DFT results

BiCdSe2Br in C2/m was studied in r2SCAN+rVV10, where its occupied Se 4p band center relative to the valence band maximum equals -2.12 eV, its 4p-projected electron count per Br site in the occupied bands equals 5.6 and its occupied Br 4p band center relative to the valence band maximum equals -2.14 eV.

Within r2SCAN+rVV10, rhombohedral KBiGa$_{2}$I$_{6}$ in R3 is found to have an occupied Ga 4s band center relative to the valence band maximum of -4.01 eV, a 4p-projected electron count per Ga site in the occupied bands of 1.2, a 5p-projected electron count per I site in the occupied bands of 5.3 and an occupied I 5p band center relative to the valence band maximum of -2.60 eV.

Within r2SCAN+rVV10, K2CeI4Cl2 in C2/m is found to have an occupied I 5p band center relative to the valence band maximum of -1.26 eV, a 3p-projected electron count per Cl site in the occupied bands of 5.4 and an occupied Cl 3p band center relative to the valence band maximum of -2.44 eV.

monoclinic Cs$_{2}$GeSe$_{2}$S in C2/m was studied in r2SCAN+rVV10, where its occupied Se 4p band center relative to the valence band maximum equals -0.97 eV, its 3p-projected electron count per S site in the occupied bands equals 4.7 and its occupied S 3p band center relative to the valence band maximum equals -2.37 eV.

monoclinic PbMnCl$_{6}$ in C2/c was studied in r2SCAN+U+rVV10, where its occupied Cl 3p band center relative to the valence band maximum equals -1.72 eV.

orthorhombic Au$_{2}$GeS$_{3}$ in Cmc2$_{1}$ was studied in r2SCAN+rVV10, where its occupied S 3p band center relative to the valence band maximum equals -3.87 eV.

K2AgNbS4 in Fddd was studied in r2SCAN+rVV10, where its occupied S 3p band center relative to the valence band maximum equals -2.43 eV.

monoclinic Rb$_{2}$Rh$_{2}$NpS$_{6}$ in C2/m was studied in r2SCAN, where its occupied Np 5f band center relative to the valence band maximum equals -0.66 eV, its 3p-projected electron count per S site in the occupied bands equals 4.6 and its occupied S 3p band center relative to the valence band maximum equals -3.06 eV.

cubic Tl$_{6}$MnBr$_{8}$ in Fm$\bar{3}$m was studied in r2SCAN+U+rVV10, where its occupied Br 4p band center relative to the valence band maximum equals -1.99 eV.

monoclinic Pa$_{2}$SeCl$_{8}$ in C2/m was studied in r2SCAN+rVV10, where its occupied Cl 3p band center relative to the valence band maximum equals -2.35 eV.

BaAgTaS4 in P21/m was studied in r2SCAN+rVV10, where its occupied S 3p band center relative to the valence band maximum equals -2.28 eV.

Within r2SCAN+rVV10, monoclinic Y$_{2}$AcIn$_{3}$Te$_{6}$ in C2/m is found to have an occupied Ac 5f band center relative to the valence band maximum of -4.08 eV, a 5s-projected electron count per Te site in the occupied bands of 1.7, an occupied Te 5s band center relative to the valence band maximum of -11.67 eV, a 5p-projected electron count per Te site in the occupied bands of 4.5 and an occupied Te 5p band center relative to the valence band maximum of -3.24 eV.

Within r2SCAN+rVV10, orthorhombic LiBaLaS$_{3}$ in Pnma is found to have an occupied S 3p band center relative to the valence band maximum of -1.48 eV.

Within r2SCAN+rVV10, monoclinic SnHBr$_{3}$ in P2$_{1}$/c is found to have an occupied Br 4p band center relative to the valence band maximum of -2.14 eV.

triclinic HgNpCl$_{3}$ in P$\bar{1}$ was studied in r2SCAN+rVV10, where its occupied Cl 3p band center relative to the valence band maximum equals -3.72 eV.

Within r2SCAN+rVV10, orthorhombic CsLaTeBr$_{2}$ in Cmcm is found to have an occupied Te 5s band center relative to the valence band maximum of -9.36 eV, a 5p-projected electron count per Te site in the occupied bands of 4.7, an occupied Te 5p band center relative to the valence band maximum of -0.89 eV, a 4p-projected electron count per Br site in the occupied bands of 5.6 and an occupied Br 4p band center relative to the valence band maximum of -1.75 eV.

Within r2SCAN+rVV10, trigonal CeHgI$_{6}$ in P$\bar{3}$1m is found to have an occupied I 5p band center relative to the valence band maximum of -1.40 eV.

monoclinic CeSeSI$_{2}$ in C2/m was studied in r2SCAN+rVV10, where its occupied S 3p band center relative to the valence band maximum equals -2.73 eV, its 5p-projected electron count per I site in the occupied bands equals 5.2 and its occupied I 5p band center relative to the valence band maximum equals -1.69 eV.

Within r2SCAN, monoclinic CoInTiS$_{3}$ in P2$_{1}$/m is found to have an occupied Ti 3d band center relative to the valence band maximum of -2.97 eV, a 3p-projected electron count per S site in the occupied bands of 4.7 and an occupied S 3p band center relative to the valence band maximum of -3.74 eV.

Within r2SCAN, monoclinic Tl$_{2}$Ag$_{2}$TeS$_{4}$ in C2/m is found to have an occupied Te 5s band center relative to the valence band maximum of -11.44 eV, a 5p-projected electron count per Te site in the occupied bands of 3.0, a 3p-projected electron count per S site in the occupied bands of 4.7 and an occupied S 3p band center relative to the valence band maximum of -2.56 eV.

Within r2SCAN+rVV10, AsHSe2 in P-1 is found to have an occupied Se 4p band center relative to the valence band maximum of -3.23 eV.

KAlTe2 in I4/mcm was studied in r2SCAN+rVV10, where its occupied Te 5p band center relative to the valence band maximum equals -1.67 eV.

Within r2SCAN+rVV10, K9InSe7 in P21/c is found to have an occupied Se 4p band center relative to the valence band maximum of -1.02 eV.

monoclinic AuGaSe$_{2}$ in C2 was studied in r2SCAN+rVV10, where its occupied Se 4p band center relative to the valence band maximum equals -3.07 eV.